Calculated properties

Be2MgSe3 [Cmc21, orthorhombic] was studied in r2SCAN, where its volume equals 19.9 Å³/atom.
stannite GaZn2CuSe4 was studied in strained cells' levels (r2SCAN, without spin-orbit coupling), where its electrons' deformation potential equals 6.6 eV.
Within r2SCAN+rVV10, Ge4SbTe5 [Immm, orthorhombic] is found to have a computed band gap of 0.00 eV.
Within HSE06, VZrF6 [Fm-3m, cubic] (temperature: 300) is found to have a share of the heat-carrying phonons' scattering that is by four-phonon collisions at 300 K by the Boltzmann equation in HSE06 of 29.0 % and a free path beyond which half of the heat is carried at 300 K by the Boltzmann equation in HSE06 of 8.5 nm.
Within phonons at Γ and the response to a field (r2SCAN+rVV10), AgCuCdSiTe4 [I-4] is found to have a static permittivity, as AMSET was given it of 12.4 and a polar phonon's effective energy of 18 meV.
Within r2SCAN, Zr2SiAs3 [P-4m2, tetragonal] is found to have a resistivity at 300 K of a square wire 8 nm wide in r2SCAN, with any correction for spin-orbit coupling of 42.6 μΩ cm, a Drude lifetime of the electrons at 300 K in r2SCAN, with any correction for spin-orbit coupling of 10.9 fs, a phonon-limited resistivity at 77 K by Ziman's formula in r2SCAN, with any correction for spin-orbit coupling of 4.29 μΩ cm, a plasma energy in r2SCAN, with any correction for spin-orbit coupling of 3.80 eV, a rise of the phonon-limited resistivity with temperature at 300 K in r2SCAN, with any correction for spin-orbit coupling of 0.371 % per K and a ratio of the highest to the lowest resistivity by direction of 6.64.
ErCsS2 [R-3m, rhombohedral] was studied in HSEsol, where its static permittivity equals 11.5.
Within HSE06, 1T-ZrS2 [P-3m1] is found to have a computed band gap of 1.75 eV. In experiments on it, the band gap is 1.68 eV (C6, indirect).
Na2ZrS3 [C2/m] was studied in AMSET without the carriers' screening of phonons (r2SCAN's bands fitted to HSE06's, with spin-orbit coupling), where its share of polar phonons in the pure crystal's scattering of electrons at 600 K equals 98 %, its ratio of the best axis's peak power factor with electrons at 600 K by AMSET to the worst axis's at that doping equals 1.2, its peak power factor with electrons at 600 K by AMSET along the best axis equals 4.7 μW/(cm K²), its conductivity with 10¹⁹ electrons per cm³ at 600 K by AMSET equals 7 S/cm and its mobility with 10¹⁹ electrons per cm³ at 600 K by AMSET equals 4 cm²/(V s).
Within Boltzmann equation in r2SCAN, LiNbO3-type ZnSnO3 [R3c] is found to have a share of the lattice thermal conductivity that is tunnelling between modes at 300 K by the Boltzmann equation in r2SCAN of 5.00 %, a ratio of the best direction's lattice thermal conductivity to the worst's at 300 K by the Boltzmann equation in r2SCAN of 1.14, a lattice thermal conductivity in its worst direction at 300 K by the Boltzmann equation in r2SCAN of 7.70 W/(m K), a mean width of the phonons, as a share of their frequency, at 300 K by the Boltzmann equation in r2SCAN of 2.30 % and a mean lattice thermal conductivity in r2SCAN at 300 K of 8.1 W/(m K).
Pu2ZnGa3 [P6/mmm] was studied in r2SCAN, where its volume equals 20.3 Å³/atom.
The (01-12) surface of Fe12As5 [R32, rhombohedral] was studied in r2SCAN+rVV10, where its work function equals 4.23 eV.